Simulation summary

Q: What does DFT-PBE give for the (110) face of zincblende NSc (t_film = 6.8 Å)?
A: The conduction band minimum below the vacuum level is 2.10 eV.

In the lab, MoO3 (Pnma) shows an electron affinity of 6.4 eV.
Q: What does rev-vdW-DF2 give for a two-dimensional structure of MoO3-II [#11] (2-layer)?
A: The conduction band minimum below the vacuum level is 6.99 eV.

Q: What does DFT-PBEsol give for the (11-20) face of rhombohedral AsGaInSb [#160] (t_film = 8.6 Å)?
A: The conduction band minimum below the vacuum level is 4.00 eV.

Q: What does DFT (LDA) give for a two-dimensional structure of monoclinic Ge2S3Sn2Te [#6] (2-layer) (remark: doubtful)?
A: The conduction band minimum below the vacuum level is 4.68 eV.

Q: What does HSE06@PBE give for the (001) surface of SnSi2O6 [C2/c] (10.2 Å film)?
A: The conduction band minimum below the vacuum level is 5.62 eV.

Task: estimate the LDA+U result for the (001) face of cubic MoO2 (molybdenum oxide) [#227] (t_film = 8.1 Å).
Answer: conduction band minimum below the vacuum level 4.34 eV

Q: What does DFT-PBE give for the (11-20) face of trigonal AsIMg2 [#156] (t_film = 8.2 Å)?
A: The conduction band minimum below the vacuum level is 3.64 eV.

In experiments on GaSe (phase not stated), the electron affinity is 3.35 eV.
Q: What does HSE06@PBE give for a two-dimensional structure of 2H ε-GaSe (1 ML)?
A: The conduction band minimum below the vacuum level is 3.48 eV.

Q: What does DFT-HSE06 give for the (110) face of nantokite (ClCu) (t_film = 5.6 Å)?
A: The conduction band minimum below the vacuum level is 3.54 eV.

Q: What does DFT (LDA) give for a two-dimensional structure of trigonal SSeW [#164] (3-layer) (remark: doubtful)?
A: The conduction band minimum below the vacuum level is 4.54 eV.

Task: estimate the DFT-PBEsol result for the (010) face of orthorhombic InAlN2 (indium aluminum nitride) [#33] (t_film = 10.0 Å).
Answer: conduction band minimum below the vacuum level 4.31 eV

Task: estimate the PBE+D3 result for the (100) face of orthorhombic GeMgN2 (t_film = 5.5 Å).
Answer: conduction band minimum below the vacuum level 3.35 eV

Q: What does HSE06@PBE give for the (100) surface of SnSiO4 [P-421m] (8.9 Å film)?
A: The conduction band minimum below the vacuum level is 5.33 eV.

Task: estimate the DFT-PBE result for the (110) face of orthorhombic SSeSn [#74] (t_film = 8.1 Å).
Answer: conduction band minimum below the vacuum level 5.16 eV

Q: What does DFT-PBEsol give for the (11-20) face of trigonal In2GaSb3 (indium gallium antimonide) [#156] (t_film = 9.0 Å)?
A: The conduction band minimum below the vacuum level is 3.96 eV.

Q: What does DFT-PBEsol give for the (100) face of orthorhombic GeO4Sn [#31] (t_film = 9.2 Å)?
A: The conduction band minimum below the vacuum level is 6.20 eV.